First-principles data

## an isolated pair of neutral B and I atoms, lowest electronic state found, spin-unrestricted
scalar-relativistic r2SCAN results
expectation value of S² (0.2 Å apart): 2.01
expectation value of S² (0.25 Å apart): 2.01
expectation value of S² (0.3 Å apart): 2.01
expectation value of S² (0.35 Å apart): 2.01
expectation value of S² (0.4 Å apart): 2.00
expectation value of S² (0.45 Å apart): 2.00

## Br-covered Ge(111), reaction H2(g) + Br* → H* + HBr(g) (exchange with a surface group; the two bonds swap partners) at a surface Ge atom, 1.25 nm² cell
rev-vdW-DF2//r2SCAN+rVV10 results
remark: not checked against measurements; a higher saddle may lie on the way
activation barrier (from the adsorbed state): 1.36 eV
transition-state energy (relative to the separated reactants): 2.00 eV
reverse barrier (from the adsorbed products): 1.52 eV
overall barrier (largest rise from any state to a later one, desorption included): 2.00 eV

## pair of neutral O and Ne atoms in vacuum, lowest electronic state found
scalar-relativistic r2SCAN results
highest occupied orbital energy (0.07 Å apart): -9.78 eV
highest occupied orbital energy (0.1 Å apart): -9.44 eV
highest occupied orbital energy (0.125 Å apart): -9.32 eV
highest occupied orbital energy (0.15 Å apart): -9.25 eV
highest occupied orbital energy (0.2 Å apart): -7.61 eV
highest occupied orbital energy (0.25 Å apart): -5.76 eV

## a-InGaZnO4 at a low density of 5.53 g/cm³, In atom (bonded to 5 O and 1 H; to 5 O without the defect; 1.92 Å from the defect) at an O vacancy holding one H (charge +1; as H on metal; the missing O was bonded to 2 In and 1 Ga; nearest metals Ga at 2.0 Å, In at 2.1 Å, In at 2.7 Å, Ga at 3.0 Å and Zn at 3.3 Å)
HSE06 on r2SCAN geometries results
remark: such values missed their lab check, which had only other elements; a learned potential made the glass
quadrupole coupling C_Q of ¹¹⁵In: 204 MHz

## CHCCCHO* on Mo(110)
rev-vdW-DF2 results
shortest bond from adsorbate C to surface Mo: 2.14 Å
shortest bond from adsorbate O to surface Mo: 2.12 Å
longest C-H bond length within the adsorbate: 1.10 Å
longest C-C bond length within the adsorbate: 1.43 Å
C-O bond length within the adsorbate: 1.38 Å

## Al0.25Ga0.75N with Si3N4 films on its polar faces, N atom (bonded to 3 Si at 1.73 to 1.80 Å; 1.8 Å from the defect's centre; 1.7 Å into the amorphous Si3N4 from the interface at the N face (000-1) of Al0.25Ga0.75N) at a Si dangling bond (backed by three N) (charge +1; 0.6 Å into the amorphous Si3N4 from the interface at the N face (000-1) of Al0.25Ga0.75N) in a stack
HSE06 ΔSCF results
remark: atoms' shifts narrowly missed their lab check; one small model of the interface; includes this model's interface dipole
core-level N 1s binding-energy shift (relative to the mean line inside the Al0.25Ga0.75N without the defect): 1.12 eV

## cubic indium monophosphide (space group F-43m, cubic), In-site Li
r2SCAN+rVV10 with HSE06 band edges + a hydrogenic model with r2SCAN's band mass results
transition level above valence band (0/-1): 0.04 eV
transition level below conduction band (0/-1): 1.37 eV
transition level above valence band (-1/-2): 0.18 eV
transition level below conduction band (-1/-2): 1.24 eV

## dissociation of H from adsorbed AlH3(N(CH3)3), leaving AlH2(N(CH3)3)* with H* also adsorbed, at W(110)
harmonic transition-state theory on r2SCAN+rVV10//rev-vdW-DF2 results
remark: the same calculation in rev-vdW-DF2 missed its lab check on barriers; it probably has a faster way to split
log10 of the forward rate constant in s⁻¹ (200 °C): 12.5
log10 of the forward rate constant in s⁻¹ (300 °C): 12.6
log10 of the forward rate constant in s⁻¹ (400 °C): 12.7
log10 of the backward rate constant in s⁻¹ (300 °C, per site at unit coverages): 10.7
log10 of the reaction probability per collision from the gas (300 °C): 0.0